{"compound": "triclinic PtAuSn₃Ge₅", "space_group": "P1, #1", "method": "PET-OMat-S (machine-learned potential)", "volume per atom [Å3/atom]": 21.5}
{"compound": "monoclinic TaNbS₂Se₂", "space_group": "Cm, #8", "system": "free-standing 2D crystal, thickness of 2 layers", "method": "GGA-PBEsol", "average DOS within approximately ±0.2 eV of the Fermi level [states/eV per atom]": 0.695}
{"compound": "InTe", "system": "In-site Hg in a sheet, on 1 of 18 sublattice sites", "method": "GGA-PBEsol", "substitution energy [eV]": 1.00}
{"compound": "triclinic Sn₂SiGeO₈", "space_group": "P1, #1", "method": "GGA-PBE", "me* [m_e]": 0.59}